{"compound": "La2PtSi2", "space_group": "C2/m", "method": "r²SCAN", "remark": "the magnetic order is undecided", "magnitude of the spin polarisation of the Fermi-level density of states [%]": 49, "ferromagnetic stabilization energy relative to the lowest competing magnetic order [meV per magnetic atom]": 3.2}
{"compound": "Ca3Ga4", "space_group": "Immm", "method": "r²SCAN", "phonon-limited electrical resistivity at room temperature in the lowest-resistivity direction [μΩ cm]": 30.00}
{"compound": "Ag2CdSiSeS3", "space_group": "Cm", "method": "r²SCAN", "electronic contribution to the dielectric constant from r2SCAN": 6.16}
{"compound": "In2SiTe", "space_group": "I-42d", "method": "HSE", "calculated Eg (direct) [eV]": 1.10}
{"compound": "(10-1)-oriented Cr5Se8 surface", "space_group": "C2/m", "method": "r²SCAN", "work function Φ [eV]": 5.68}
{"compound": "Sr3CaO4", "space_group": "Pm-3m", "method": "r²SCAN", "static εr": 38.5}
{"compound": "Ca3Ac2Si4", "space_group": "P21/c", "method": "r²SCAN", "density [g/cm^3]": 4.60, "energy relative to competing phases [meV per atom]": -35, "cohesive energy Ec [eV atom⁻¹]": 4.24}
{"compound": "NaTaN2", "space_group": "Fd-3m", "method": "r²SCAN", "shear elastic modulus [GPa]": 142, "E-modulus [GPa]": 338}
{"compound": "scheelite zirconium orthogermanate", "method": "r2SCAN, without spin-orbit coupling, averaged at 300 K, over all directions", "average hole effective mass [m_e]": 3.29}
{"compound": "Ta5Ge3B", "space_group": "P63/mcm", "system": "(11-20) surface", "method": "r²SCAN", "work function Φ [eV]": 4.46}
{"compound": "AcAsO", "space_group": "Cmcm", "method": "r²SCAN", "formation enthalpy [eV atom⁻¹]": -2.52}
{"compound": "Sc2Pd2Tl", "space_group": "Cmmm", "method": "r²SCAN", "formation enthalpy [eV atom⁻¹]": -0.71}
{"compound": "CdZn3S4", "space_group": "P-43m", "method": "r2SCAN, from the elastic constants", "vL (polycrystal) [km/s]": 5.08, "polycrystalline transverse sound velocity [km/s]": 2.59, "elastic Debye temperature [K]": 310}
{"compound": "Si8Te7S", "space_group": "R3m", "method": "Boltzmann equation in r2SCAN+rVV10", "remark": "without scattering by electrons", "lattice thermal conductivity anisotropy ratio κ_max/κ_min at room temperature (BTE, r2SCAN)": 1.26, "κ_lat along the lowest-conductivity axis (T = 300 K, BTE, r²SCAN) [W/m·K]": 2.48, "isotropically averaged lattice contribution to the thermal conductivity at room temperature (vdW-corrected r2SCAN) [W/m·K]": 2.9}
{"compound": "ScZrBi", "space_group": "I4/mmm", "system": "pair: Sc Zr", "method": "PET-MAD, in a cluster expansion on structures that the potential relaxed and DFT didn't", "remark": "or higher", "onset temperature of the fully disordered phase (ML-potential cluster expansion) [K]": 4000}
{"compound": "Ba2LaAgF8", "space_group": "I4/mmm", "system": "(112) surface", "method": "r²SCAN", "ionization energy [eV]": 6.10}
{"compound": "Zn3Te2Se", "space_group": "Cc", "method": "r2SCAN with independent particles and G0W0's gap", "photovoltaic efficiency limit for an absorber thickness of 100 nm [%]": 6.4}
{"compound": "(201)-oriented YCo3Ni2 surface", "space_group": "Cmmm", "method": "r²SCAN", "work function Φ [eV]": 4.06}
{"compound": "(100)-oriented Ho3TlN surface", "space_group": "Pm-3m", "method": "r²SCAN", "surface energy per unit area [J/m^2]": 1.19}
{"compound": "MgZnS2", "space_group": "P-4m2", "method": "r2SCAN+rVV10", "maximum thickness-extensional electromechanical coupling k_t² [%]": 1.2, "maximum longitudinal piezoelectric strain coefficient [pC/N]": 4.1, "maximum longitudinal piezoelectric constant e33 [C/m2]": 0.30, "maximum effective transverse piezoelectric coefficient e31,f [C/m2]": 0.29, "highest longitudinal piezoelectric g constant [mV m/N]": 61.7, "maximum piezoelectric energy-harvesting FOM (e31,f)²/(ε_0ε_r) [GPa]": 1.3}
{"compound": "SrCd2P2", "space_group": "P-3m1", "method": "r2SCAN with independent particles and HSE06's gap, at long wavelengths", "IPA birefringence Δn(0) in the static limit": 0.069, "zero-frequency IPA refractive index n(0)": 3.07}
{"compound": "Y3Ni4Ga4", "space_group": "Immm", "method": "r²SCAN", "remark": "the magnetic order is undecided", "maximum on-site magnetic moment [Bohr magnetons]": 0.24, "magnetization [T]": 0.03, "magnitude of the spin polarisation of the Fermi-level density of states [%]": 5, "ferromagnetic stabilization energy relative to the lowest competing magnetic order [meV per magnetic atom]": 0.0}
{"compound": "(114)-oriented CsHg3Bi surface", "space_group": "I4mm", "method": "r2SCAN+rVV10", "surface energy per unit area [J/m^2]": 0.38}
{"compound": "Ca3La3(BO3)5", "space_group": "P6_3mc", "method": "r²SCAN", "magnetic moment [μB/atom]": 0.00}